First-principles data

formula  symmetry  system  theory  remark  axial ¹⁸⁹Os hyperfine coupling b (A∥ = a + 2b) [MHz]
beta-Si3N4  P6_3/m, #176  Os_Si, charge +1, spin 1/2, about Cs symmetry, nucleus: Os with 4 N at 1.84 to 1.96 Å, part of the defect and with the most spin  DD-PBE0 on HSE06 geometries  transition-metal guests' couplings missed their lab check; the orbital term is left out, and may be large; the isotropic part lacks core polarization  -73.5
MgO  Fm-3m, #225  Os_Mg, charge +1, spin 1/2, about D4h symmetry, nucleus: Os with 6 O at 2.07 to 2.14 Å, part of the defect and with the most spin  DD-PBE0 on HSE06 geometries  transition-metal guests' couplings missed their lab check; the orbital term is left out, and may be large; the isotropic part lacks core polarization  -86.9
tetragonal TiSrO3  I4/mcm, #140  Os_Ti, charge -1, spin 1/2, about C4h symmetry, nucleus: Os with 6 O at 1.99 to 2.02 Å, part of the defect and with the most spin  DD-PBE0 on HSE06 geometries  transition-metal guests' couplings missed their lab check; some of the distortion may be the host's own; the orbital term is left out, and may be large; the isotropic part lacks core polarization  -72.0